Simulation summary

crystal & symmetry & case & functional & work function [eV] \\
\hline
CaPdGe & P2$_1$/c & (0 1 0) surface, 11.4 Å thick & HSE06 & 3.53 \\